{"formula": "NaRhS2", "sg": "P-3m1", "xc": "r²SCAN", "shear modulus [GPa]": 41, "Young's modulus [GPa]": 105}
{"formula": "orthorhombic Ru₂TiAl", "sg": "Pmma", "xc": "r²SCAN", "formation energy [eV per atom]": -0.81}
{"formula": "monoclinic Mn₈Sb₁₅O₂₉(AsO₄)", "sg": "Pm", "xc": "r²SCAN+U", "largest atomic moment [μB]": 4.20, "magnetisation [T]": 0.00, "lead of parallel spins over the best other order [meV per magnetic atom]": -27}
{"formula": "Sc6WO12", "sg": "R-3", "xc": "r²SCAN", "energy of the cheapest swap of two unlike atoms [eV]": 1.70}